Calculated properties

[PBE0-D3(BJ)//ωB97X-D3(BJ)] an intermediate of the gas-phase protolysis IrCl(CO)3 + CH3CH(CH3)OH → Ir(CH3CH(CH3)O)(CO)3 + HCl, singlet, whose only reacting bonds are the old H-O and the new Ir-O, off the path (remark: not checked against measurements): enthalpy relative to the separated reactants at 298 K = 35.4 kJ mol⁻¹
[PBEsol on HSE06 geometries] HfO2/SiO2/(001) Si heterostructure, O vacancy (charge +2; 1.1 Å into the amorphous HfO2 from the SiO2/HfO2 interface nearest the channel's upper face; nearest its centre are O at 2.0 Å, O at 2.2 Å and Hf at 2.3 Å) in a stack (remark: atoms' shifts narrowly missed their lab check; one small model of the interface; includes a wider rearrangement of the stack): initial-state O 1s binding energy shift due to the defect, for a single atom 2.0 Å from the defect centre = 0.48 eV, initial-state O 1s binding energy shift due to the defect, for a single atom 2.2 Å from the defect centre = 0.65 eV, initial-state Hf 4f binding energy shift due to the defect, for a single atom 2.3 Å from the defect centre = 0.31 eV, initial-state Hf 4f binding energy shift due to the defect, for a single atom 2.4 Å from the defect centre = 0.38 eV, initial-state Hf 4f binding energy shift due to the defect, for a single atom 2.5 Å from the defect centre = 0.48 eV, initial-state O 1s binding energy shift due to the defect, for a single atom 2.8 Å from the defect centre = 0.30 eV
[DFT (r2SCAN)] GaAs (gallium monoarsenide) [F-43m, no. 216], B substituting for Ga at the As core of a 90° Shockley partial, Burgers vector 1/6⟨112⟩, line along ⟨110⟩, glide plane (111), core structure: glide set, with the double-period reconstruction, one defect per 16.0 Å of line (remark: this method missed its lab check in Si): binding energy to the dislocation (positive = attractive) at a Fermi level 0.2 eV above the VBM = 0.41 eV, binding energy to the dislocation (positive = attractive) at a Fermi level 0.82 eV above the VBM = 0.92 eV
[binary-encounter-Bethe (BEB) theory on G0W0 levels//ωB97X-D3(BJ)] gaseous InClBr, name: bromochloroindium (remark: not checked against measurements): electron ionization (EI) cross-section peak energy = 66 eV
[PBEsol on r²SCAN geometries] Ru atom inserted into amorphous La2Hf2O7, charge state q = 0, arithmetic mean over cells (remark: not checked against measurements; a learned potential made the glass): migration barrier over 10 Å from the lowest-energy site = 2.64 eV
[DFT (r2SCAN)] H interstitial in amorphous In-Al-Zn-O (In:Al:Zn = 3:1:2), 154-atom cell, configuration 5 (remark: a learned potential made the glass; not checked against measurements; the RPA puts such levels lower in energy; the trap may ionise in a larger cell): CTL (+1/-1) depth from the CBM, most stable site at each charge = -0.83 eV
[LAK on r²SCAN geometries] amorphous indium-zinc oxide (1:1 In:Zn), O atom (bonded to 1 In and 2 Zn; 2.68 Å from the defect) at an O vacancy (charge +2; the missing O was bonded to 4 In; nearest metals In at 1.7 Å, In at 2.5 Å, In at 2.7 Å, In at 2.7 Å and Zn at 3.5 Å) (remark: such values missed their lab check; a learned potential made the glass; the structure isn't a minimum in HSE06): ¹⁷O C_Q = 1.62 MHz
[LAK on r²SCAN geometries] amorphous indium-gallium oxide (1:5 In:Ga), Ga atom (bonded to 4 O at 1.78 to 1.87 Å), defect-free, melt-quenched sample 3 (remark: such values missed their lab check; a learned potential made the glass; the sign means little, as η is near 1): nuclear quadrupole coupling constant C_Q of ⁷¹Ga = -19.3 MHz
[r²SCAN+rVV10] Br-substituted H/4H-SiC(0001) (one H atop each outermost Si, 6.1 H per nm² replaced), periodic surface cell, 0.98 nm² in area (remark: from a provisional projection; on the hexagonally stacked one of this polytype's two terraces): mean Br-Si ICOHP for added bromine bonded to 1 Si = -6.60 eV, mean ICOBI per Br–Si bond, added Br with 1 Si neighbours = 0.89
[HSE06 (relaxed in HSE06)] single hydrogen atom at an oxygen vacancy site in amorphous In-Ga-Mg oxide, cation ratio In:Ga:Mg = 1:1:1, Fermi level at the CB minimum, reservoirs ½O2 and ½H2 (remark: a learned potential made the glass; not checked against measurements): σ(E_f) over sites, q = +1 = 0.39 eV
[PBEsol on HSE06 geometries] corundum (aluminium oxide), nearest-neighbor Zr_Al–La_Al pair, charge -1, spin 1, about C1 symmetry, nucleus: Al with 6 O at 1.85 to 2.01 Å, 3.47 Å from the atom with the most spin (remark: the isotropic part lacks core polarization): isotropic component of the aluminum-27 hyperfine interaction = 9.49 MHz, ²⁷Al anisotropic hyperfine constant b (A∥ = a + 2b) = 0.63 MHz
[HISS] amorphous tin zinc oxide (Sn:Zn = 1:1 in atomic ratio) with interstitial hydrogen (remark: a learned potential made the glass; the activation energy is too high, to judge by measurements on In-Ga-Zn oxides): sample-to-sample σ of the long-range E_m referenced to the deepest site, q = +1 = 0.12 eV
[RPBE//rev-vdW-DF2] NH2 on CO-precovered Rh(111) (9.9 CO/nm²), slab area 1.01 × 10⁻¹⁴ cm² per cell (remark: the same calculation in rev-vdW-DF2 missed its lab check on clean surfaces): ΔE_form (ref. NH3(g) and H2(g)) = 0.69 eV, ΔE_ads relative to the clean surface (positive = weaker adsorption) = 0.61 eV
[r²SCAN-D4/SMD//B3LYP-D4 with no outer waters] aqueous conversion of [MoO(H2PO4)(OH)2(H2O)2] (distorted octahedral, doublet, ligand bound by 1 phosphoryl O, protonated at phosphoryl O ×2) to [MoO(H2PO4)(OH)2(H2O)] (square pyramidal, doublet, ligand bound by 1 phosphoryl O, protonated at phosphoryl O ×2), balanced by liquid water; ligand, in any protonation state: phosphate (remark: not checked against measurements): ΔG°(25 °C) = 4.9 kJ mol⁻¹
[ωB97X-D3(BJ)] Ga(CH3)2F + HF → Ga(CH3)F2 + CH4 TS (protolysis, gas phase), on the singlet surface: absolute frequency of the imaginary mode = 1039 cm-1, sum of Hirshfeld atomic charges Σq over the fragment from reactant 1 = 0.09 e
[DFT (PBEsol)] α-cristobalite SiO2(101) with 4.9 single silanols per nm², band of the Mo-O stretch of O bonded to Mo (one mode per cell) at the reacting site after the step O-MoOCl3* + NH3 → O-MoOCl2(NH2)* + HCl (earlier: MoOCl4 binds at O-H and loses Cl as HCl), 1.6 nm² cell (remark: such values missed their lab check in r2SCAN+rVV10; the product may have lower forms): vibrational frequency in the harmonic approximation = 1047 cm-1
[DD-r²SCAN] polar orthorhombic hafnium dioxide [Pca2_1, no. 29], nearest-neighbor La_Hf–F_O pair, ground-state structure at each charge state q (remark: not checked against measurements): (0/2-) defect level above the top of the valence band = 6.01 eV, pressure coefficient of the energy separation from the VBM up to the (0/-2) level = 9 meV/GPa, pressure coefficient of the depth of the (0/-2) charge transition level below the conduction band edge = 3 meV/GPa
[PBE0-D3(BJ)//ωB97X-D3(BJ)] the gas-phase dissociative ionization e⁻ + V(NHMe)4 → V(NHMe)3⁺ + NHMe + 2 e⁻ (remark: not checked against measurements): thermochemical threshold at 0 K = 9.24 eV
[DFT (PBEsol)] HfSi2 (hafnium disilicide) [Cmcm, no. 63], point defect N_i (remark: not checked against measurements): formation energy above that of the most favorable N site, at the Hf-rich extreme where the formation energy of a native defect falls to zero = 0.73 eV, formation energy above that of the most favorable N site, at the Si-rich extreme where the formation energy of a native defect falls to zero = 1.21 eV, ΔE_f relative to the most stable N site (midpoint chemical potentials) = 0.12 eV
[DFT (r2SCAN)] amorphous indium-gallium oxide (1:2 In:Ga), Ga atom (bonded to 4 O and 1 H; to 4 O without the defect; 1.84 Å from the defect) at an O vacancy holding two H (charge 0; as two H on metals; the missing O was bonded to 3 Ga; nearest metals Ga at 1.9 Å, Ga at 2.3 Å, Ga at 2.7 Å, Ga at 3.0 Å and Ga at 3.3 Å) (remark: such values missed their lab check; a learned potential made the glass; includes a lasting rearrangement of the glass): nuclear quadrupole coupling constant C_Q of ⁷¹Ga = 21.5 MHz, quadrupolar asymmetry parameter η_Q = 0.39
[hybrid DFT (HSE06)] beta-gallia [C2/m, no. 12], nearest-neighbor v_Ga–Ti_Ga pair, ground-state structure at each charge state q (remark: the spin is unsure; not checked against measurements): (+/0) defect level above the top of the valence band = 0.66 eV, pressure coefficient of the energy separation from the VBM up to the (+1/0) level = -23 meV/GPa, pressure coefficient of the depth of the (+1/0) charge transition level below the conduction band edge = 69 meV/GPa
[hybrid DFT (HSE06)] In interstitial near the amorphous HfO2/amorphous In3GaZn2O8 interface, 1.0 Å into the amorphous HfO2 from interface 1, bonded to 4 O at charge +3, bonded to 1 In + 3 O at charge +1 (remark: one site in one model; this method missed its lab check): isotropic 115In hyperfine parameter at the most spin-polarized atom in charge state +2 = 4915.1 MHz
[rev-vdW-DF2//r²SCAN+rVV10] HCl/m-WO3(001) at a coverage of 5.5 HCl per nm², starting from the clean surface, periodic surface cell, 1.08 nm² in area: E_vac(modified) − E_vac(unmodified), each relative to the potential deep in the slab = -0.15 eV
[ωB97M-V//r²SCAN+rVV10] hexacoordinate site on the (100) face of ScF3, reaction ScBr2* + F* + HBr(g) → ScBr3* + HF(g) at a top Sc atom (originally bonded to 6 F), periodic surface cell, 1.62 nm² in area (remark: not checked against measurements; a state may be metastable): reaction energy of ligand uptake = 0.67 eV